Computed values

Crystal & System & Theory & Remark & log10 of the reactive sticking coefficient at 300 °C, neglecting site blocking by the layer \\
\hline
elementary step HCOOH(ad) → HCOO(ad) + H(ad) on acac-modified Ru(0001) (ligand density 2.5 nm⁻²) & 1.59 nm² cell, acac: acetylacetonate & harmonic transition-state theory on r²SCAN+rVV10//rev-vdW-DF2 & the same calculation in rev-vdW-DF2 missed its lab check on clean surfaces' barriers; any barrier to entering the layer is left out & -0.2 \\
CH$_{3}$CH$_{2}$I* → CH$_{2}$CH$_{2}$I* + H* on Mo(110) already carrying 1.7 × 10¹⁴ C$_{6}$H$_{6}$/cm² & surface cell area 1.75 nm² & harmonic transition-state theory on optB88-vdW//rev-vdW-DF2 & the same calculation in rev-vdW-DF2 missed its lab check on clean surfaces' barriers; any barrier to entering the layer is left out; the saddle is mainly another motion than the bond's breaking; may be too fast, as any rise to the separated fragments isn't counted; a reactant or product has no intact minimum; further bonds break past the saddle & 0.0 \\